| Formula | Symmetry | Method | Result |
|---|---|---|---|
| (PH$_{2}$F$_{2}$)(BF$_{4}$) | P1 | r²SCAN+rVV10 | G 6 GPa; Young's modulus 16 GPa |
| SrCuPF | P4/nmm | r²SCAN+rVV10 | ΔE$_{f}$ -2.0 eV/atom |